Simulation summary

GaN (gallium(III) nitride), cadmium–magnesium defect pair (Cd_Ga–Mg_Ga), charge -1, spin 1/2, about Cs symmetry, nucleus: Ga with 4 N at 1.93 to 1.96 Å, 5.12 Å from the atom with the most spin, mean of 2 alike | r2SCAN on HSE06 geometries | nuclear quadrupole coupling constant (NQCC) of gallium-69 4.41 MHz | Voronoi spin population of the atom 0.002 electrons
β-Ga2O3 (C2/m), Ca on Ga's site next to interstitial Ga, charge +1, spin 1/2, on the Ga site with 6 O at a mean 2.00 Å, about C1 symmetry, nucleus: Ga with 4 O at 1.86 to 1.93 Å and 1 Ga at 2.47 Å, part of the defect, 2.47 Å from the atom with the most spin | PBEsol on HSE06 geometries (remark: this charge is never the stable one) | nuclear quadrupole coupling constant (NQCC) of gallium-69 21.1 MHz | Voronoi spin population of the atom 0.144 electrons